Computed values

formula; case; theory; remark; thickness-extensional coupling factor squared, k_t² [%]
Zn and Ti co-doped wurtzite GaN (4.17% and 4.17% of cation sites, respectively); fully relaxed, single Ga44Zn2Ti2N48 SQS; HSE06; not checked against measurements; 1.6
Zn and Si co-doped wurtzite AlN (16.7% and 16.7% of cation sites, respectively); fully relaxed, single Al32Zn8Si8N48 SQS; r2SCAN; the same calculation in r2SCAN+rVV10 missed its lab check; 3.8
wurtzite-type AlN with boron substituted on 8.33% of the cation sites; fully relaxed, single Al44B4N48 SQS; HSE06; the same calculation in r2SCAN+rVV10 missed its lab check; 5.9
wurtzite ZnO:La with 4.17% cation-site substitution and 2.08% of cation sites vacant for charge compensation; fully relaxed, single Zn45La2O48 SQS; r2SCAN; not checked against measurements; 9.5
wurtzite-type Ga0.75Sc0.25N with lanthanum substituted on 12.5% of the cation sites; fully relaxed, single Ga30Sc12La6N48 SQS; HSE06; not checked against measurements; 9.8
wurtzite-type AlN; (0001)-oriented film, +2% biaxial strain; r2SCAN; the same calculation in r2SCAN+rVV10 missed its lab check; 11.1
Mg and Si co-doped wurtzite AlN (8.33% and 8.33% of cation sites, respectively); (0001) growth plane, -2% biaxial strain, disorder represented by a single quasi-random Al40Mg4Si4N48 supercell; LDA; the same calculation in r2SCAN+rVV10 missed its lab check; 4.5
wurtzite-type GaN with yttrium substituted on 4.17% of the cation sites; fully relaxed, single Ga46Y2N48 SQS; HSE06; not checked against measurements; 2.3
Be and Si co-doped wurtzite AlN (4.17% and 4.17% of cation sites, respectively); fully relaxed, single Al44Be2Si2N48 SQS; HSE06; the same calculation in r2SCAN+rVV10 missed its lab check; 6.5
Mg and Ge co-doped wurtzite AlN (4.17% and 4.17% of cation sites, respectively); fully relaxed, single Al44Mg2Ge2N48 SQS; PBEsol; the same calculation in r2SCAN+rVV10 missed its lab check; 7.4
Zn and Ti co-doped wurtzite AlN (16.7% and 16.7% of cation sites, respectively); fully relaxed, single Al32Zn8Ti8N48 SQS; HSE06; the same calculation in r2SCAN+rVV10 missed its lab check; 7.2
wurtzite-type GaN with lanthanum substituted on 33.3% of the cation sites; (0001) growth plane, 0% biaxial strain, disorder represented by a single quasi-random Ga32La16N48 supercell; r2SCAN; not checked against measurements; 2.4
wurtzite ZnO with Li on 8.33% of the cation sites and Ga on 8.33% of the cation sites; stress-free, one quasi-random Zn40Li4Ga4O48 cell; HSE06; not checked against measurements; 7.0
Mg and Sn co-doped wurtzite AlN (12.5% and 12.5% of cation sites, respectively); fully relaxed, single Al36Mg6Sn6N48 SQS; r²SCAN+rVV10; this method missed its lab check; 8.5
Mg and Zr co-doped wurtzite AlN (8.33% and 8.33% of cation sites, respectively); (0001) growth plane, -2% biaxial strain, disorder represented by a single quasi-random Al40Mg4Zr4N48 supercell; r²SCAN+rVV10; this method missed its lab check; 6.2
wurtzite-type Al0.67Sc0.33N with gallium substituted on 16.7% of the cation sites; (0001) growth plane, -1% biaxial strain, disorder represented by a single quasi-random Al24Sc16Ga8N48 supercell; r²SCAN+rVV10; this method missed its lab check; 12.8